gaseous Cr(iPr-fmd)3, iPr-fmd: N,N'-diisopropylformamidinato; PBE0-D3(BJ); smallest Cr-N interatomic distance, central atom to ligand 2.043 Å; longest chromium-nitrogen distance from centre to ligand 2.064 Å; intrinsic atomic orbital (IAO) charge of the central Cr atom 1.33 e; QTAIM charge on the central Cr 1.78 e